N in an interstitial position in trinickel aluminide [Pm-3m, No. 221] (in equilibrium with NH3 and H2 at 1 bar each, compound phases excluded) was studied in r2SCAN+rVV10 on rescaled r2SCAN geometries (remark: not checked against measurements; run without spin, though r2SCAN would give the crystal moments), where its log10 of the equilibrium concentration of dissolved N in atoms per host atom at 100 °C equals -3.6.

The bound vacancy–nitrogen pair in gold [Fm-3m, No. 225] (exposed to N2 gas at 1 bar, equilibrium vacancy population, compound formation suppressed) was studied in RPBE on rescaled r2SCAN geometries (remark: not checked against measurements), where its log10 of the equilibrium concentration of dissolved N in atoms per host atom at 100 °C equals -60.5, its log10 of the equilibrium concentration of dissolved N in atoms per host atom at 400 °C equals -35.0 and its log10 of the equilibrium concentration of dissolved N in atoms per host atom at 800 °C equals -23.1.